Relaxed structures from a DFT study of interstitial Ni at the Ga core of the Lomer edge dislocation in GaP (F-43m)

They can include metastable forms and reference structures, such as a clean host or a free molecule. Learned potentials proposed many of the starting structures, and made any amorphous part.

The defect in the dipole's cell (Ga280NiP280, charge -2), relaxed in r2SCAN:
561
Lattice="19.1433 -19.3605 -1.9294 19.1434 19.3605 1.9258 0 0 15.4207" pbc="T T T"
Ga 19.153 -17.287 -0.006
P 21.173 -15.907 -0.007
P 17.372 -15.829 -0.004
Ga 23.488 -11.8 -0.003
Ga 15.906 -11.652 -0.005
Ga 19.661 -11.744 -0.004
Ga 12.145 -11.498 -0.005
P 25.493 -10.472 0.002
P 21.598 -10.368 -0.002
P 17.818 -10.314 -0.004
P 10.209 -10.238 -0.006
P 14.073 -10.242 -0.005
Ga 8.3 -6.389 -0.013
Ga 12.119 -6.384 -0.011
Ga 15.867 -6.278 -0.01
Ga 19.606 -6.205 -0.001
Ga 23.474 -6.204 0
Ga 27.394 -6.155 0.004
Ga 31.307 -6.154 0.005
P 10.208 -5.123 -0.02
P 6.468 -4.994 -0.021
P 13.948 -4.986 -0.017
P 17.668 -4.827 0.001
P 21.488 -4.821 0
P 25.377 -4.776 0.002
P 33.325 -4.775 0
P 29.351 -4.703 0.002
Ga 9.004 -1.152 -0.008
Ga 11.425 -1.161 -0.009
Ga 5.312 -0.772 -0.012
Ga 15.112 -0.776 0.006
Ga 1.448 -0.702 -0.004
Ga 18.971 -0.701 0.001
Ga 22.86 -0.659 0
Ga 35.844 -0.658 -0.005
Ga 26.785 -0.58 -0.001
Ga 31.917 -0.58 -0.002
P 18.766 -18.635 1.921
Ga 17.591 -14.478 1.924
Ga 21.385 -14.538 1.921
P 23.396 -13.195 1.923
P 19.546 -13.107 1.923
P 15.833 -12.975 1.923
Ga 17.821 -8.971 1.922
Ga 21.606 -8.978 1.924
Ga 25.492 -9.044 1.933
Ga 10.21 -8.945 1.919
Ga 14.065 -8.945 1.921
P 8.278 -7.68 1.916
P 12.139 -7.675 1.918
P 15.941 -7.596 1.92
P 19.694 -7.574 1.925
P 23.546 -7.612 1.929
P 27.416 -7.592 1.933
Ga 10.208 -3.858 1.917
Ga 6.576 -3.695 1.914
Ga 13.841 -3.692 1.923
Ga 17.482 -3.467 1.928
Ga 21.311 -3.442 1.927
Ga 25.254 -3.369 1.929
Ga 33.445 -3.368 1.926
Ga 29.35 -3.255 1.928
P 8.45 -2.406 1.911
P 11.964 -2.406 1.919
P 4.906 -2.119 1.909
P 15.51 -2.116 1.931
P 19.304 -2.054 1.928
P 23.169 -2.027 1.928
P 35.533 -2.027 1.923
P 27.174 -1.924 1.926
P 31.526 -1.923 1.926
Ga 7.855 1.844 1.919
Ga 12.57 1.841 1.94
Ga 3.873 2.027 1.922
Ga 16.546 2.025 1.931
Ga 20.407 2.072 1.928
Ga 24.161 2.137 1.925
Ga 34.542 2.138 1.923
Ga 27.7 2.566 1.925
Ga 31.002 2.566 1.922
P 5.981 3.338 1.923
P 14.438 3.337 1.936
P 18.388 3.452 1.931
P 22.189 3.53 1.926
P 25.761 3.78 1.924
P 32.942 3.78 1.922
P 29.352 4.119 1.923
Ga 8.271 7.403 1.937
Ga 12.149 7.403 1.946
Ga 16.07 7.556 1.934
Ga 19.898 7.613 1.927
Ga 23.653 7.706 1.923
Ga 27.416 7.862 1.921
P 10.209 8.863 1.938
P 14.069 8.89 1.939
P 17.959 8.987 1.928
P 21.74 9.042 1.923
P 25.486 9.115 1.921
Ga 19.948 13.148 1.926
Ga 23.691 13.076 1.913
Ga 16.087 13.16 1.933
P 18.072 14.54 1.928
P 21.887 14.524 1.924
P 10.212 2.978 1.953
Ga 19.144 -17.289 3.849
P 21.162 -15.907 3.847
Ga 23.483 -11.794 3.847
Ga 15.904 -11.65 3.85
Ga 19.657 -11.741 3.85
Ga 12.144 -11.496 3.85
P 17.814 -10.311 3.85
P 10.209 -10.236 3.848
P 14.072 -10.239 3.849
Ga 8.297 -6.394 3.846
Ga 12.119 -6.389 3.85
P 10.207 -5.133 3.849
P 6.458 -5.006 3.841
Ga 8.993 -1.172 3.846
Ga 11.417 -1.168 3.849
Ga 5.3 -0.783 3.835
Ga 35.841 -0.659 3.85
P 7.406 0.517 3.83
P 3.499 0.675 3.846
P 30.467 1.293 3.85
Ga 33.041 5.1 3.849
P 27.422 6.581 3.849
P 31.281 6.582 3.849
Ga 21.736 10.384 3.847
Ga 25.495 10.411 3.845
P 19.858 11.777 3.849
P 23.616 11.756 3.841
Ga 22.075 15.89 3.844
P 20.255 17.306 3.849
P 17.365 -15.829 3.851
P 25.497 -10.481 3.862
P 21.594 -10.365 3.85
Ga 15.872 -6.285 3.853
Ga 19.606 -6.205 3.854
Ga 23.472 -6.203 3.855
Ga 27.393 -6.153 3.859
Ga 31.307 -6.153 3.859
P 13.954 -4.997 3.855
P 17.667 -4.826 3.855
P 21.487 -4.82 3.854
P 25.376 -4.775 3.856
P 33.324 -4.775 3.853
P 29.35 -4.701 3.857
Ga 15.107 -0.778 3.859
Ga 1.443 -0.703 3.851
Ga 18.968 -0.701 3.856
Ga 22.858 -0.659 3.855
Ga 26.783 -0.581 3.853
Ga 31.915 -0.581 3.853
P 13.003 0.521 3.862
P 16.912 0.678 3.858
P 20.791 0.725 3.856
P 24.659 0.817 3.853
P 34.042 0.818 3.851
P 28.233 1.293 3.853
Ga 10.206 4.433 3.889
Ga 6.14 4.722 3.85
Ga 14.273 4.716 3.866
Ga 18.173 4.818 3.858
Ga 21.967 4.88 3.853
Ga 25.661 5.099 3.851
Ga 29.352 5.363 3.85
P 8.247 5.953 3.867
P 12.168 5.953 3.875
P 16.16 6.161 3.861
P 20.011 6.25 3.854
P 23.725 6.383 3.851
Ga 10.207 10.304 3.869
Ga 14.068 10.317 3.867
Ga 17.947 10.375 3.854
P 16.013 11.749 3.859
P 12.142 11.768 3.863
Ga 18.247 15.919 3.853
P 4.872 -2.152 5.738
P 18.748 -18.638 5.775
Ga 17.585 -14.478 5.778
Ga 21.374 -14.54 5.774
P 23.383 -13.185 5.771
P 19.54 -13.105 5.777
P 15.83 -12.973 5.777
Ga 17.823 -8.973 5.78
Ga 21.608 -8.98 5.781
Ga 25.49 -9.043 5.785
Ga 10.209 -8.948 5.777
Ga 14.066 -8.948 5.778
P 8.275 -7.685 5.774
P 12.14 -7.68 5.778
P 15.944 -7.601 5.782
P 19.696 -7.575 5.781
P 23.545 -7.611 5.783
P 27.416 -7.592 5.786
Ga 10.203 -3.852 5.779
Ga 6.571 -3.697 5.769
Ga 13.834 -3.683 5.784
Ga 17.481 -3.467 5.782
Ga 21.311 -3.441 5.782
Ga 25.254 -3.369 5.783
Ga 33.442 -3.369 5.78
Ga 29.348 -3.255 5.784
P 8.443 -2.404 5.779
P 11.956 -2.394 5.788
P 15.511 -2.116 5.785
P 19.304 -2.054 5.782
P 23.169 -2.027 5.782
P 35.526 -2.028 5.776
P 27.173 -1.924 5.781
P 31.523 -1.924 5.78
Ga 7.815 1.829 5.755
Ga 12.58 1.825 5.799
Ga 3.855 2.02 5.775
Ga 16.55 2.023 5.787
Ga 20.409 2.072 5.783
Ga 24.162 2.137 5.78
Ga 34.537 2.137 5.778
Ga 27.699 2.567 5.78
Ga 31 2.566 5.777
P 10.2 2.943 5.809
P 5.962 3.337 5.773
P 14.441 3.333 5.792
P 18.391 3.452 5.785
P 22.19 3.53 5.781
P 25.76 3.781 5.779
P 32.94 3.781 5.777
P 29.35 4.119 5.778
Ga 8.276 7.379 5.808
Ga 12.146 7.385 5.812
Ga 16.073 7.558 5.787
Ga 19.9 7.615 5.779
Ga 23.654 7.707 5.777
Ga 27.416 7.864 5.775
P 10.209 8.852 5.799
P 14.065 8.882 5.796
P 17.96 8.989 5.781
P 21.742 9.045 5.775
P 25.487 9.118 5.773
Ga 19.944 13.145 5.773
Ga 23.683 13.068 5.771
Ga 16.085 13.158 5.784
P 18.069 14.539 5.779
P 21.881 14.519 5.763
P 7.288 0.455 7.62
Ga 19.119 -17.291 7.704
P 21.117 -15.902 7.703
P 17.349 -15.828 7.706
Ga 23.49 -11.8 7.707
Ga 15.906 -11.652 7.706
Ga 19.66 -11.744 7.707
Ga 12.145 -11.497 7.706
P 25.497 -10.478 7.712
P 21.599 -10.369 7.708
P 17.818 -10.314 7.707
P 10.209 -10.238 7.705
P 14.074 -10.242 7.706
Ga 8.295 -6.397 7.702
Ga 12.12 -6.39 7.706
Ga 15.87 -6.281 7.71
Ga 19.605 -6.205 7.709
Ga 23.472 -6.203 7.71
Ga 27.393 -6.153 7.712
Ga 31.308 -6.153 7.712
P 10.205 -5.136 7.705
P 6.455 -5.01 7.695
P 13.95 -4.992 7.713
P 17.667 -4.825 7.71
P 21.487 -4.82 7.709
P 25.376 -4.775 7.711
P 33.323 -4.775 7.708
P 29.35 -4.703 7.711
Ga 8.974 -1.139 7.71
Ga 11.407 -1.13 7.71
Ga 5.23 -0.826 7.652
Ga 15.114 -0.774 7.71
Ga 1.419 -0.71 7.703
Ga 18.974 -0.702 7.71
Ga 22.862 -0.66 7.71
Ga 35.83 -0.661 7.704
Ga 26.786 -0.58 7.708
Ga 31.911 -0.581 7.708
P 13.03 0.528 7.731
P 3.461 0.666 7.696
P 16.926 0.675 7.712
P 20.798 0.723 7.71
P 24.663 0.815 7.707
P 34.033 0.816 7.705
P 28.233 1.294 7.708
P 30.466 1.293 7.705
Ga 6.121 4.735 7.688
Ga 14.294 4.718 7.72
Ga 18.184 4.819 7.712
Ga 21.972 4.881 7.708
Ga 25.663 5.1 7.706
Ga 33.039 5.101 7.704
Ga 29.352 5.364 7.705
P 8.259 5.914 7.739
P 12.171 5.927 7.743
P 16.174 6.167 7.712
P 20.019 6.254 7.707
P 23.729 6.386 7.705
P 27.423 6.583 7.703
P 31.28 6.583 7.703
Ga 10.209 10.305 7.721
Ga 14.072 10.321 7.717
Ga 17.949 10.376 7.708
Ga 21.732 10.381 7.704
Ga 25.492 10.409 7.702
P 12.143 11.769 7.716
P 16.015 11.752 7.712
P 19.859 11.779 7.704
P 23.611 11.752 7.699
Ga 18.238 15.916 7.706
Ga 22.051 15.869 7.688
P 20.242 17.3 7.7
Ga 10.23 4.339 7.788
Ga 7.455 1.749 9.547
P 18.76 -18.638 9.634
Ga 17.59 -14.479 9.634
Ga 21.383 -14.54 9.633
P 23.399 -13.196 9.635
P 19.546 -13.107 9.635
P 15.833 -12.975 9.634
Ga 17.824 -8.974 9.635
Ga 21.608 -8.98 9.636
Ga 25.491 -9.042 9.638
Ga 10.209 -8.948 9.633
Ga 14.067 -8.949 9.634
P 8.274 -7.685 9.63
P 12.14 -7.682 9.633
P 15.944 -7.601 9.635
P 19.696 -7.575 9.636
P 23.546 -7.61 9.637
P 27.417 -7.591 9.64
Ga 10.201 -3.856 9.632
Ga 6.562 -3.707 9.622
Ga 13.831 -3.673 9.638
Ga 17.481 -3.466 9.637
Ga 21.311 -3.441 9.637
Ga 25.255 -3.369 9.638
Ga 33.443 -3.369 9.636
Ga 29.349 -3.256 9.637
P 8.437 -2.411 9.618
P 11.943 -2.386 9.63
P 4.88 -2.145 9.605
P 15.513 -2.112 9.64
P 19.306 -2.054 9.638
P 23.171 -2.028 9.638
P 35.526 -2.028 9.633
P 27.174 -1.924 9.636
P 31.524 -1.924 9.636
Ga 3.786 2.016 9.626
Ga 16.601 2.027 9.642
Ga 20.431 2.072 9.638
Ga 24.172 2.136 9.635
Ga 34.527 2.136 9.633
Ga 27.702 2.566 9.636
Ga 30.998 2.566 9.632
P 5.825 3.382 9.617
P 14.543 3.355 9.648
P 18.429 3.457 9.64
P 22.206 3.531 9.635
P 25.765 3.782 9.634
P 32.934 3.782 9.632
P 29.35 4.12 9.633
Ga 8.274 7.387 9.648
Ga 16.077 7.558 9.642
Ga 19.901 7.614 9.636
Ga 23.654 7.706 9.633
Ga 27.416 7.863 9.632
P 10.212 8.856 9.647
P 14.075 8.891 9.645
P 17.963 8.99 9.638
P 21.742 9.044 9.633
P 25.486 9.116 9.63
Ga 19.944 13.145 9.632
Ga 23.679 13.066 9.627
Ga 16.085 13.158 9.639
P 18.068 14.539 9.635
P 21.88 14.521 9.624
Ga 12.697 1.885 9.659
Ga 12.159 7.401 9.652
P 10.456 2.887 9.778
Ni 9.334 1.257 10.706
Ga 8.953 -1.139 11.513
Ga 11.428 -1.075 11.518
Ga 19.151 -17.288 11.56
P 21.173 -15.91 11.558
P 17.371 -15.83 11.562
Ga 23.49 -11.8 11.562
Ga 15.907 -11.653 11.562
Ga 19.661 -11.743 11.562
Ga 12.146 -11.498 11.562
P 25.498 -10.477 11.564
P 21.6 -10.369 11.563
P 17.818 -10.314 11.562
P 10.209 -10.239 11.56
P 14.074 -10.243 11.561
Ga 8.294 -6.395 11.557
Ga 12.12 -6.39 11.559
Ga 15.871 -6.281 11.561
Ga 19.606 -6.205 11.564
Ga 23.472 -6.203 11.565
Ga 27.393 -6.152 11.567
Ga 31.308 -6.152 11.568
P 10.204 -5.136 11.556
P 6.457 -5.004 11.556
P 13.95 -4.992 11.559
P 17.668 -4.825 11.565
P 21.487 -4.82 11.565
P 25.376 -4.775 11.566
P 33.324 -4.775 11.565
P 29.351 -4.701 11.566
Ga 5.256 -0.846 11.551
Ga 15.14 -0.779 11.578
Ga 1.437 -0.707 11.563
Ga 18.983 -0.702 11.567
Ga 22.866 -0.66 11.566
Ga 35.838 -0.661 11.561
Ga 26.787 -0.581 11.564
Ga 31.914 -0.582 11.564
P 7.299 0.543 11.594
P 13.078 0.539 11.574
P 3.495 0.666 11.561
P 16.941 0.678 11.57
P 20.804 0.724 11.567
P 24.666 0.816 11.564
P 34.039 0.816 11.563
P 28.235 1.293 11.564
P 30.468 1.293 11.56
Ga 10.296 4.44 11.597
Ga 6.147 4.721 11.569
Ga 14.307 4.727 11.577
Ga 18.189 4.82 11.569
Ga 21.975 4.88 11.563
Ga 25.665 5.1 11.562
Ga 33.041 5.1 11.56
Ga 29.353 5.363 11.561
P 8.275 5.929 11.565
P 12.214 5.986 11.596
P 16.184 6.172 11.575
P 20.023 6.254 11.565
P 23.731 6.385 11.562
P 27.424 6.582 11.56
P 31.282 6.582 11.56
Ga 10.21 10.307 11.571
Ga 14.074 10.324 11.573
Ga 17.95 10.377 11.566
Ga 21.733 10.382 11.561
Ga 25.491 10.408 11.559
P 12.144 11.771 11.57
P 16.016 11.753 11.568
P 19.86 11.781 11.562
P 23.612 11.753 11.558
Ga 18.24 15.916 11.563
Ga 22.055 15.873 11.553
P 20.244 17.301 11.56
P 18.771 -18.635 13.488
Ga 17.594 -14.478 13.489
Ga 21.389 -14.541 13.486
P 23.399 -13.194 13.49
P 19.549 -13.108 13.489
P 15.834 -12.976 13.489
Ga 17.824 -8.973 13.489
Ga 21.608 -8.98 13.491
Ga 25.492 -9.042 13.492
Ga 10.209 -8.948 13.487
Ga 14.067 -8.948 13.488
P 8.275 -7.685 13.485
P 12.14 -7.681 13.486
P 15.944 -7.601 13.488
P 19.696 -7.575 13.491
P 23.546 -7.611 13.492
P 27.416 -7.59 13.495
Ga 10.211 -3.84 13.471
Ga 6.587 -3.678 13.471
Ga 13.825 -3.666 13.475
Ga 17.485 -3.469 13.496
Ga 21.313 -3.442 13.493
Ga 25.256 -3.369 13.495
Ga 33.445 -3.369 13.492
Ga 29.35 -3.256 13.495
P 8.464 -2.37 13.462
P 11.947 -2.363 13.452
P 4.889 -2.136 13.498
P 15.518 -2.117 13.501
P 19.308 -2.055 13.494
P 23.171 -2.028 13.494
P 35.531 -2.028 13.49
P 27.175 -1.924 13.492
P 31.526 -1.924 13.492
Ga 12.595 1.841 13.505
Ga 7.847 1.866 13.49
Ga 3.872 2.021 13.486
Ga 16.559 2.024 13.496
Ga 20.414 2.071 13.494
Ga 24.165 2.136 13.491
Ga 34.542 2.137 13.489
Ga 27.702 2.566 13.491
Ga 31.003 2.565 13.487
P 10.231 2.974 13.515
P 5.975 3.347 13.495
P 14.456 3.342 13.503
P 18.398 3.454 13.497
P 22.194 3.53 13.492
P 25.763 3.781 13.489
P 32.943 3.78 13.488
P 29.353 4.118 13.488
Ga 8.279 7.391 13.491
Ga 12.169 7.422 13.515
Ga 16.08 7.562 13.503
Ga 19.902 7.615 13.493
Ga 23.654 7.706 13.489
Ga 27.417 7.862 13.487
P 10.213 8.862 13.501
P 14.083 8.903 13.508
P 17.966 8.993 13.496
P 21.743 9.044 13.49
P 25.487 9.116 13.487
Ga 19.946 13.148 13.49
Ga 23.681 13.069 13.486
Ga 16.086 13.159 13.496
P 18.07 14.54 13.492
P 21.883 14.525 13.487
P 7.419 0.535 15.41
P 13.01 0.527 15.432
P 3.506 0.679 15.415
P 16.916 0.679 15.425
P 20.793 0.725 15.422
P 24.661 0.816 15.419
P 34.044 0.817 15.417
P 28.235 1.294 15.419
P 30.469 1.293 15.415
Ga 10.221 4.441 15.446
Ga 6.146 4.728 15.423
Ga 14.278 4.722 15.431
Ga 18.176 4.819 15.424
Ga 21.969 4.88 15.419
Ga 25.662 5.099 15.417
Ga 33.043 5.099 15.415
Ga 29.353 5.362 15.416
P 8.254 5.957 15.429
P 12.177 5.965 15.437
P 16.165 6.164 15.428
P 20.014 6.252 15.42
P 23.727 6.383 15.417
P 27.423 6.58 15.415
P 31.282 6.581 15.415
Ga 10.208 10.309 15.428
Ga 14.076 10.328 15.434
Ga 17.951 10.378 15.424
Ga 21.733 10.382 15.417
Ga 25.493 10.408 15.414
P 12.144 11.772 15.427
P 16.018 11.756 15.427
P 19.862 11.782 15.419
P 23.613 11.753 15.413
Ga 18.245 15.917 15.42
Ga 22.064 15.876 15.419
P 20.252 17.303 15.417
